MnFeCo3Ni2Pd (space group No. 15) by HSE06 (remark: doubtful: it includes the strain energy of another functional's geometry) → energy relative to the P-1 order 0.150 meV/atom